Calculated properties

Task: estimate the r2SCAN+D3(BJ) result for Zr2SSe2Te (Pm) (+0.8% uniaxial strain along [001]).
Answer: strain energy Es 0.530 meV per atom and stress along the uniaxial loading direction (positive for tension) 0.805 GPa

Task: estimate the PBEsol result for KGeO6I (P312) (+1.2% uniaxial strain along [1-100]).
Answer: strain energy Es 0.949 meV per atom and stress along the uniaxial loading direction (positive for tension) 1.718 GPa

Task: estimate the LDA result for SnPb2O4 (P1) (+4.5% biaxial strain in the (001) plane).
Answer: strain energy Es 23.68 meV per atom and mean in-plane stress (negative in compression) 4.859 GPa

Q: What does GFN1-xTB (tight binding) give for ordered Ge0.125Si0.875 (P3m1) (-1.5% biaxial strain in the (10-10) plane, other dimensions held)?
A: The strain energy Es is 6.606 meV per atom and the mean in-plane stress (negative in compression) is -3.299 GPa.